Formula, Symmetry, System, Theory, Remark, Result, expt.
MnRuCo2Ge2, #164, -, PET-OMat-S (machine-learned potential), -, lowest optical-branch frequency at the BZ center (negative for an imaginary mode) 152.9 cm^-1, -
Sn4GeS5Se5, #156, -4.5% biaxial strain in the (0001) plane, PBE+D3(BJ), -, volume 22.0 Å^3/atom, -
Rb2In2V2O7, #162, -, DFT-r2SCAN, -, magnetic moment 0.31 μB/atom, -
CdAl2SiO6, #164, -, PBE+D3(BJ), -, orientationally averaged effective hole mass (harmonic average) 1.337 m_0, -
InGaNAs, P3m1, +3% uniaxial strain along [0001], PBE+D3(BJ), -, volume 19.6 Å^3/atom, -
LiLu4AlSe8, F-43m, -1.2% biaxial strain in the (110) plane, HSE06@PBE, -, "calculated direct gap Eg,dir 1.390 eV", -
CuPt-ordered InGaP2, R3m, +1.5% biaxial strain in the (0001) plane, DFT-PBEsol, -, lattice strain perpendicular to the (0001) planes -0.795 %, -
Tl2Na3Ag3Se4, Cm, -, DFT-PBE, -, mass density 5.523 g cm⁻³; mean NN distance 2.761 Å; unit cell dimension a 17.00 Å; lattice parameter b 4.676 Å; unit-cell edge length c 9.443 Å; lattice angle β of the conventional cell 116.5 deg, -
cubic perovskite PbTiO3, -, -, DFT-PBEsol, -, enthalpy of formation -2.38 eV atom⁻¹, "PbTiO3 (macedonite, P4mm): formation enthalpy -1198.7 kJ/mol (298.15 K)"
Pb2Si, #44, +0.75% uniaxial strain along [100], DFT-r2SCAN, -, volume 33.6 Å^3/atom, -
CsCl-type NiAl, -, on the lattice of NiMn, DFT-r2SCAN, -, magnetic moment 0.00 μB/atom, -
PbSnI6, -, two-dimensional (2D) nanosheet, DFT (LDA), -, electron affinity 5.54 eV, -
SrSc2TiO6, #44, -, rigid-ion Morse (force field), -, bulk modulus K 137 GPa, -
HfMoO5, #107, at 7.5 GPa, DFT-PBEsol, -, unit cell dimension a 5.231 Å; unit-cell edge length c 9.207 Å; mass density 4.672 g cm⁻³; mean NN distance 1.826 Å; shortest Hf–neighbor distance in the first coordination shell 1.928 Å; longest Hf–neighbour distance in the first coordination sphere 1.981 Å, -
Na2CoGeO4, #31, -2% biaxial strain in the (100) plane, DFT-PBEsol, -, magnetic moment 0.38 μB/atom, -
Rb2MnGe2O6, C2221, -, DFT-r2SCAN, -, maximum atom-resolved spin moment 4.470 μB, -
Zr3Si3N8, R3, -, PET-OMat-S (machine-learned potential), without LO-TO splitting, highest Γ-point phonon frequency 889 cm^-1, -
TlPbI2Br, P21/m, -, MACE-MPA-0 (machine-learned potential), -, energy difference ΔE with respect to the Pmmm phase -40.05 meV per atom, -
β-GaS, P63/mmc, on the lattice of GaSe, DFT (LDA), -, "calculated direct gap Eg,dir 0.798 eV", "unstrained GaS (P63/mmc): smallest direct gap 2.83 eV (single crystal, 298 K, peak position, possibly excitonic, reflection peak)"
Zn5SSe2Te2, #44, -, Stillinger-Weber (force field), -, volume 24.5 Å^3/atom, -
WO3, #221, on the lattice of ReO3, DFT-PBE, doubtful, bulk modulus K 278 GPa, unstrained WO3 (P21/c): bulk modulus 27 GPa
ZrTi2MoN4, R3m, -, PET-MAD-S 1.6 (machine-learned potential), -, elastic constant C44 178.8 GPa; ν (Hill average) 0.293; longitudinal wave velocity of the polycrystalline aggregate 7.666 km/s; vt (polycrystal) 4.148 km/s; ΘD (elastic) 633.9 K, -
ordered CdSe0.8Te0.2, #119, -, PET-OMat-S+D3(BJ) (machine-learned potential), -, enthalpy of formation -0.51 eV atom⁻¹, -
MnNiCo6, #123, -, MACE-MPA-0 (machine-learned potential), -, GH 90.87 GPa; Hill Young's modulus EH 230.2 GPa; elastic constant C11 239.7 GPa; elastic constant C12 135.3 GPa; elastic constant C13 124.2 GPa; elastic constant C33 235.0 GPa, -